According to r2SCAN-D4//rev-vdW-DF2, solid Ru(C10H18N2P)(C5Me5) (C10H18N2P has SMILES CC(C)(C)c1n[n-]c(C(C)(C)C)p1) (molecular crystal, space group C2/c, 4 formula units per primitive cell) (remark: the same calculation in rev-vdW-DF2 missed its lab check on differences between like compounds) has an electronic sublimation energy (no vibrational corrections) of 110.4 kJ/mol, an enthalpy of sublimation at 298 K, estimated as the static sublimation energy minus 2RT of 105.4 kJ/mol and a van der Waals (D4) contribution to the static-lattice sublimation energy of 77.4 kJ/mol.

At the r2SCAN+rVV10//rev-vdW-DF2 level, the sublimation Al2(hmds)2(Me)2(NH2)2(s) → Al2(hmds)2(Me)2(NH2)2(g) (molecular crystal, SG P21/c, 2 f.u./primitive cell, hypothetical packing modeled on the Ga analog) (remark: the same calculation in rev-vdW-DF2 missed its lab check on differences between like compounds) shows an electronic sublimation energy (no vibrational corrections) of 156.9 kJ/mol and a ΔH$_{sub}$(298 K) of 152.5 kJ/mol.